Simulation summary

At the r²SCAN level, a Zn atom (bonded to 5 O; 3.90 Å from the defect) at interstitial H (charge -1; as H on metal; nearest metals In at 1.8 Å, Zn at 2.0 Å, Ga at 2.9 Å, Ga at 3.0 Å and Ga at 3.2 Å) in amorphous InGaZnO4 (remark: such values missed their lab check; a learned potential made the glass; usually not the lowest form at this charge; includes a lasting rearrangement of the glass) shows a quadrupole coupling C_Q of ⁶⁷Zn of -10.3 MHz and a field-gradient asymmetry η of 0.78.